Calculated properties

- Sc4FeCo3 (Fmmm): r²SCAN mean density of states in a window of roughly ±0.4 eV centred on E_F 0.528 states/eV per atom